First-principles data

crystal & space group & theory & result & experiment \\
\hline
Au3 Mn1 & Pm$\bar{3}$m & r2SCAN & calculated density 15.65 g/cm^3; signed distance to the hull of all other phases (positive above) 47 meV per atom; E$_{coh}$ 3.56 eV/atom; DOS(E$_{F}$) 0.38 per eV per atom & - \\
Cl3 O1 Ta1 & P4$_{2}$/mnm & r2SCAN+rVV10 & calculated density 4.46 g/cm^3; signed distance to the hull of all other phases (positive above) -15 meV per atom; E$_{coh}$ 5.11 eV/atom & - \\
F6 Ge1 In1 & R$\bar{3}$ & r2SCAN+rVV10 & calculated density 4.67 g/cm^3; signed distance to the hull of all other phases (positive above) 132 meV per atom; E$_{coh}$ 4.04 eV/atom; DOS(E$_{F}$) 0.10 per eV per atom & - \\
Bi2 La1 & Cmce & r2SCAN+rVV10 & calculated density 9.35 g/cm^3; signed distance to the hull of all other phases (positive above) 10 meV per atom; E$_{coh}$ 3.98 eV/atom; DOS(E$_{F}$) 0.30 per eV per atom & - \\
Mn1 N2 Sm2 & I4/mmm & r2SCAN & calculated density 7.85 g/cm^3; signed distance to the hull of all other phases (positive above) 14 meV per atom; DOS(E$_{F}$) 0.14 per eV per atom & - \\
Bi1 Nb1 O4 & P2/c & r2SCAN+rVV10 & calculated density 7.75 g/cm^3; signed distance to the hull of all other phases (positive above) 9 meV per atom; E$_{coh}$ 5.80 eV/atom & Bi1 Nb1 O4 (phase not stated): density 7.297 g/cm³ (from XRD lattice parameters) \\
Co3 Mn7 O11 & P1 & r2SCAN+U & calculated density 5.37 g/cm^3; signed distance to the hull of all other phases (positive above) 53 meV per atom & - \\
ScMg3Si4 & Pmm2 & r2SCAN & calculated density 2.61 g/cm^3; signed distance to the hull of all other phases (positive above) 105 meV per atom; E$_{coh}$ 3.71 eV/atom; DOS(E$_{F}$) 0.37 per eV per atom & - \\
Ca1 Ga3 Na1 P4 & P222$_{1}$ & r2SCAN & calculated density 3.54 g/cm^3; E$_{coh}$ 3.43 eV/atom & - \\
Sc1 Se4 Te1 & C2/m & vdW-DF3-opt2 & calculated density 5.28 g/cm^3; signed distance to the hull of all other phases (positive above) 104 meV per atom; DOS(E$_{F}$) 0.49 per eV per atom & - \\
Cr3Tc2C4 & R3m & r2SCAN & calculated density 7.95 g/cm^3; signed distance to the hull of all other phases (positive above) 113 meV per atom; E$_{coh}$ 5.86 eV/atom; DOS(E$_{F}$) 0.50 per eV per atom & - \\
LiMgMn2GeAs & P4/nmm & r2SCAN & calculated density 4.48 g/cm^3; signed distance to the hull of all other phases (positive above) 54 meV per atom; E$_{coh}$ 3.23 eV/atom; DOS(E$_{F}$) 0.14 per eV per atom & - \\
Sc4Mo5C9 & C2/m & r2SCAN & calculated density 6.42 g/cm^3; signed distance to the hull of all other phases (positive above) 42 meV per atom; E$_{coh}$ 6.65 eV/atom; DOS(E$_{F}$) 0.39 per eV per atom & - \\
As4 Cd1 & P2$_{1}$/c & r2SCAN+rVV10 & calculated density 5.68 g/cm^3; signed distance to the hull of all other phases (positive above) 4 meV per atom; E$_{coh}$ 2.79 eV/atom & - \\
Os7 Pr23 Tl4 & P6$_{3}$mc & PBEsol & calculated density 9.29 g/cm^3; DOS(E$_{F}$) 0.95 per eV per atom & - \\
Cu2 Na1 Sb2 Sr1 & P$\bar{3}$m1 & r2SCAN+rVV10 & calculated density 5.38 g/cm^3; signed distance to the hull of all other phases (positive above) 49 meV per atom; E$_{coh}$ 3.33 eV/atom; DOS(E$_{F}$) 0.24 per eV per atom & - \\